DFT results

Task: estimate the PET-MAD corrected by r2SCAN result for Ca₂HfO₄ (Pbam).
Answer: difference between the largest and the smallest expansion along the cell's axes, from 300 K to 1200 K, in dynamics under a potential corrected by DFT 2.9 10⁻⁶/K and size of the mean linear thermal expansion from 300 to 1200 K 12.69 10⁻⁶/K